Simulation summary

Compound & System & Theory & Remark & Stable charge with the Fermi level at the VBM of orthorhombic Hf0.5Zr0.5O2 [e] & Stable charge with the Fermi level at the CBM of orthorhombic Hf0.5Zr0.5O2 [e] \\
\hline
an O vacancy near the interface of orthorhombic Hf0.5Zr0.5O2(100) on amorphous SiO2 & 2.1 Å into the amorphous SiO2 from interface 2, at a site bonded to 2 Si & HISS & one site in one model; shallow levels aren't counted & 2 & 0.00 \\